r²SCAN+rVV10 predicts that SF6 adsorbed on an α-cristobalite SiO2(101) slab carrying 4.9 F per nm² (molecular adsorption, coverage 0.61 nm⁻²) has a shortest nonbonded distance from adsorbate F to surface Si of 3.30 Å and a largest change in S-F bond length on adsorption of 0.014 Å.